Simulation summary

Q: What does DFT (r2SCAN) give for La10Sn4O3 (I4/mmm, No. 139)?
A: The density of states within about 0.4 eV of the Fermi energy is 0.843 states/eV per atom.

Task: estimate the DFT (r2SCAN) result for IrCoCu2Al6 (P3m1, No. 156).
Answer: density of states within about 0.4 eV of the Fermi energy 0.263 states/eV per atom

Task: estimate the SevenNet-0 (machine-learned potential) result for a copper substitutional on platinum (CuPt) (site 2 of 4) in CaY3Pt8 (P3m1, No. 156) (1 in 24).
Answer: substitutional energy 0.6 eV

Q: What does hybrid DFT (HSE06) give for a neutral vacant barium site (VBa) in Na3Ba3PBi2 (P31m, No. 157) (27-atom cell)?
A: The computed widest gap in the density of states around EF is 1.009 eV and the computed electronic gap between occupied and empty levels is 0.000 eV.

Task: estimate the DFT (r2SCAN) result for YbNi2Ge2(100) (I4/mmm, No. 139) (4.0 Å film).
Answer: average distance from each atom to its closest neighbor 2.386 Å, film thickness measured between the outermost atomic centers 2.600 Å and smallest interatomic separation 2.303 Å

Task: estimate the DFT (r2SCAN) result for a 2D form of TaMo4Se10 (P1, No. 1) (2 layers).
Answer: E_vac − EF 5.6 eV

Q: What does PBEsol+DMFT give for a manganese substitutional on aluminum (MnAl) (6-fold site) in sillimanite (Al2SiO5) (1 in 8)?
A: The largest persistent d-electron local moment in the paramagnet is 3.910 μB and the maximum equal-time d-shell moment is 3.983 μB.

Task: estimate the DFT (r2SCAN) result for In2GaAlN2P2 (P1, No. 1).
Answer: average nearest-neighbor distance for gallium atoms 1.983 Å

Task: estimate the DFT (LDA) result for a 2D form of HgTeCl (P-1, No. 2) (2 layers).
Answer: direction-averaged hole mass mh (harmonic mean) 0.303 m_e

Task: estimate the hybrid DFT (HSE06) result for Sr4TiRuO8 (Cmmm) (remark: doubtful: it includes the strain energy of another functional's geometry).
Answer: formation enthalpy -2.7 eV/atom

Q: What does r2SCAN+SOC give for a molybdenum substitutional on zirconium (MoZr) in Mg3ZrCu4 (R-3m, No. 166) (1 in 4)?
A: The density of states within about 0.4 eV of the Fermi energy is 0.417 states/eV per atom.

Q: What does DFT (PBEsol) give for layered LiMoO2(10-10) (R-3m, No. 166) (6.4 Å film)?
A: The surface energy σ is 2.1 J m-2.

Task: estimate the hybrid DFT (HSE06) result for neutral gallium on the cobalt site (GaCo) (next to 3 Ga and 6 Zr) in Zr3Co2Ga4 (P-6, No. 174) (27-atom cell).
Answer: density of states within about 0.4 eV of the Fermi energy 0.281 states/eV per atom

Task: estimate the hybrid DFT (HSE06) result for CrAlF6(11-20) (R-3, No. 148) (12.4 Å film).
Answer: average distance from each atom to its closest neighbor 1.787 Å, film thickness measured between the outermost atomic centers 13.04 Å and smallest interatomic separation 1.644 Å

Task: estimate the DFT (r2SCAN) result for YNi2SiP(100) (I4mm, No. 107) (3.9 Å film).
Answer: surface energy σ 1.7 J m-2

Q: What does DFT (PBEsol) give for scheelite erbium orthovanadate(001) (11.0 Å film) (remark: doubtful: the run may have ended in a false, metastable or unconverged electronic or spin state)?
A: The ionization energy is 6.9 eV.